DFT results

| compound | symmetry | system | functional | formation energy [eV/atom] |
|---|---|---|---|---|
| Al3P2As | Imm2 | - | PW91 | -0.6 |
| TiSi3O8 | R-3m | R3m chemical order, 12% hetero-pairs | SevenNet-0+D3(BJ) (machine-learned potential) | -2.8 |
| Ga8Se7S | P3m1 | - | PBE+D3(BJ) | -0.6 |
| cubic double perovskite BYNO | - | - | SevenNet-l3i5 (machine-learned potential) | -3.0 |